[DFT (r2SCAN)] Zn on Hf's site near the interface of amorphous HfO2 on amorphous In3GaZn2O8, 5.4 Å into the amorphous HfO2 from interface 1, at a site bonded to 6 O (remark: one site in one model; a metastable level in HSE06; the same calculation in HSE06 missed its lab check): E(-1/-2) − EV, with EV of amorphous In3GaZn2O8 = 0.20 eV
[DFT (r2SCAN)] an O vacancy with added S near the interface of amorphous Al2O3 on amorphous In3GaZn2O8, 0.4 Å into the amorphous Al2O3 from interface 1 (remark: one site in one model; a metastable level in HSE06; the glass itself may hold the carrier; the passivant doesn't stay bonded at the defect; includes a wider rearrangement of the stack; its depth differs with its charge; the same calculation in HSE06 missed its lab check): E(+6/+5) − EV, with EV of amorphous In3GaZn2O8 = 0.32 eV